When tetragonal VHf₄C₅ (I4/mmm) is calculated with PBEsol, the formation energy is -0.82 eV/atom.

We ran PBEsol on V2Al2B (Amm2) (remark: doubtful: the cell and its end members may not have kept one structure) and found that its enthalpy of mixing ΔH_mix from the Cmcm end members V₂B₃ and V₂Al₃ is 266.5 meV atom⁻¹.

When the (010) surface of Rh6CuAl5 (Cmmm) (12.6 Å film) is calculated with HSE06, the electronic DOS in a window of about ±0.2 eV centered on the Fermi energy is 0.271 states/eV per atom.

When monoclinic Ni₂Co₇Hf₃ (C2/m) is calculated with r2SCAN, the length of lattice vector a is 8.171 Å, the length of lattice vector b is 4.718 Å and the lattice constant c is 8.569 Å.